1. TiTaMo4 [Amm2, #38]: DFT-PBE unit cell dimension a 4.487 Å, unit cell dimension b 3.190 Å, length of lattice vector c 13.54 Å
2. BaCu [P63/mmc], (10-10) surface, 7.7 Å film: DFT-r2SCAN surface formation energy 0.62 J/m^2
3. MgO, (110) surface plane, 13.5 Å film: PBEsol+D3(BJ) (remark: doubtful: it includes the strain energy of another functional's geometry) surface formation energy 2.83 J/m^2 [observed: MgO (Fm-3m): surface energy = 1.2 J/m² (single crystal, solid-vapour)]
4. In5AlN6 [P31m, #157]: GFN1-xTB (tight binding) average volume per atom 16.5 Å^3/atom
5. WMoSSe3 [Cm, #8]: DFT-HSE06 calculated bandgap energy 1.27 eV
6. Ag6InSn [P4/mmm, #123]: revPBE (remark: doubtful) DOS near E_F (about ±0.4 eV) 0.314 states/eV per atom
7. Ga3TeSe2 [Cm, #8]: PBE0@PBE calculated bandgap energy 1.81 eV
8. Hf3TiS8 [P2/m, #10]: SevenNet-0+D3(BJ) (machine-learned potential) (remark: without LO-TO splitting) highest optical phonon frequency at Γ 341 1/cm